Computed values

Within DFT (r2SCAN), tetragonal Sc12Mg3Zr intermetallic (P4/mmm, No. 123) is found to have an average QTAIM charge of Sc of 0.36 e, an average QTAIM charge of Mg of -0.57 e and an average QTAIM charge of Zr of -2.64 e.
tetragonal Sr5GaSi2 (strontium gallium silicide) (I4/mcm, No. 140) was studied in DFT (r2SCAN), where its average QTAIM charge of Sr equals 1.23 e, its average QTAIM charge of Ga equals -2.41 e and its average QTAIM charge of Si equals -1.86 e.
hexagonal PuAlSiH (P-6m2, No. 187) was studied in DFT (r2SCAN), where its magnitude of the Pu spin magnetic moment with spin-orbit coupling equals 4.38 μB.
Within DFT (r2SCAN), tetragonal CaMgHgF6 (calcium magnesium mercury fluoride) (P4_2nm, No. 102) is found to have a me* in the ab plane of 0.71 m_0 and an electron effective mass along [001] of 0.72 m_0.
Within DFT (r2SCAN), trigonal CaSiTeO6 (P-31c, No. 163) is found to have a bulk modulus B of 130 GPa.
Within DFT (r2SCAN), Ta2C (P-31m) is found to have a number of 5d electrons per tantalum atom in filled states of 3.9, a barycentre of the filled part of the Ta 5d band referenced to the Fermi energy of -2.82 eV, a number of 2p electrons per carbon atom in filled states of 3.3 and a barycentre of the filled part of the C 2p band referenced to the Fermi energy of -4.54 eV.
Within DFT (r2SCAN), hexagonal Nb2V3Mn intermetallic (P6_3/mmc, No. 194) is found to have a minimum V–Mn interatomic distance of 2.46 Å and a minimum Nb–V interatomic distance of 2.85 Å.
orthorhombic VCoRuRh intermetallic (Pmmm, No. 47) was studied in DFT (r2SCAN), where its number of 3d electrons per vanadium atom in filled states equals 3.8, its barycentre of the filled part of the V 3d band referenced to the Fermi energy equals -2.42 eV, its number of 3d electrons per cobalt atom in filled states equals 7.7, its barycentre of the filled part of the Co 3d band referenced to the Fermi energy equals -2.32 eV, its number of 4d electrons per ruthenium atom in filled states equals 7.3 and its barycentre of the filled part of the Ru 4d band referenced to the Fermi energy equals -2.94 eV.